- RuCrBa2O6 (P6_3mc), transition: Curie: r2SCAN linear response, mean field mean-field TC from linear-response exchange parameters 995 K